Calculated properties

formula	symmetry	system	method	result
Ba2Sr3InAl5	P-6m2	(0001) surface, ending in half a plane of SrIn over Ba	r²SCAN	mean tensile surface stress (τ_11 + τ_22)/2 0.6 N/m
rhombohedral VTeS	No. 166	-	r2SCAN+rVV10	unsigned on-site spin magnetic moment (V, w/ SOC) 1.38 μ_B
BaxCa1−xO (x = 0.246)	No. 225	random solid solution	r²SCAN	energy of mixing 92.8 meV per atom; Ω (regular solution model) 1.000 eV per shared site; density 4.24 g cm⁻³; relative volume of mixing ΔV_mix/V_Vegard 1.5 %
cubic TiV2O4(111) slab	No. 227	outermost layer half a plane of V, subsurface 4 O	r2SCAN+U	sphere-integrated magnetic moment of the topmost vanadium atoms 1.84 μ_B